Calculated properties

crystal & space group & system & theory & remark & result \\
\hline
GaP & F-43m & In on Ga's site at the Ga core of the perfect 60° dislocation, Burgers vector 1/2⟨110⟩, line along ⟨110⟩, glide plane (111), core structure: glide set, with a 5/7 ring and a single period, one defect per 15.4 Å of line & r²SCAN & - & nearest-neighbor distance of In at the dislocation core, charge state 0 2.53 Å; Löwdin charge on In at the dislocation core in charge state 0 0.33 e; lowest-energy site to core center distance (q = 0) 3.4 Å; excess Voronoi volume of its most stable site in the clean dislocation core, for charge state 0 10.5 % \\
In-Ga-Zn oxide (amorphous, 5:1:6 metal atomic ratio) & - & Zn atom (bonded to 4 O; 3.57 Å from the defect) at an O vacancy holding two H (charge 0; as one H on metal and a hydroxyl; the missing O was bonded to 2 In and 1 Ga; nearest metals Ga at 1.9 Å, In at 2.3 Å, In at 2.5 Å, Zn at 3.2 Å and Zn at 3.8 Å) & HSE06 on r2SCAN geometries & such values missed their lab check; a learned potential made the glass; it may ionize in a larger cell & ⁶⁷Zn NQCC (C_Q) -20.0 MHz \\
HZO & Pc & substitutional C on the O site complexed with substitutional Si on the Hf site (CO–SiHf), polar orthorhombic phase, alternating Hf/Zr (001) layers, charge state +1, S = 1/2, O site coordinated by 2 Hf and 1 Zr (average distance 2.11 Å), approximately C1 symmetry & DD-PBE0 on HSE06 geometries & - & N↑ − N↓ summed over all C atoms 0.74 electrons; N↑ − N↓ summed over all Hf atoms 0.01 electrons; N↑ − N↓ summed over all O atoms 0.21 electrons; N↑ − N↓ summed over all Si atoms 0.03 electrons; N↑ − N↓ summed over all Zr atoms 0.01 electrons \\
pristine (100) facet of Cu & - & ordered monolayer of the thiol C11H25NS (R-SH → RS* + ½ H2, R = 11-aminoundecyl), Γ = 5.26 molecules nm⁻², 2/cell & optB88-vdW on rev-vdW-DF2 geometries & not checked against measurements; without the metal adatoms that real thiolates bind & ΔE_rxn per molecule (vs uncoated surface + gas, negative if favourable) -2.76 eV \\